Computed values

Task: estimate the DFT-PBEsol result for the (111) L12 CuNi₃ surface (6.0 Å slab).
Answer: spin polarization around the Fermi energy -65.43 % and highest spin moment of any atom 0.658 μ_B

Task: estimate the DFT-r2SCAN result for the point defect Fe_{Co} in Co₂Hf (Fd3̄m, no. 227) (1 in every 16 substituted) (remark: doubtful).
Answer: spin polarization around the Fermi energy -28.90 %, net magnetic moment of the simulation cell (spin only) 16.5 μ_B and highest spin moment of any atom 2.299 μ_B

Task: estimate the PBE+rVV10L result for the point defect Ag_{Pd} in Ni₃Pd (P4/mmm, no. 123) (Ag doping level: 25%) (remark: doubtful: the average over energy may be far from the value at the Fermi level itself, and can even change the other way).
Answer: spin polarization around the Fermi energy -63.82 %

Q: What does DFT-PBEsol give for a (111) surface slab of Co₃Ti (thickness ≈ 8 Å) (remark: doubtful)?
A: The spin polarization around the Fermi energy is -52.35 %.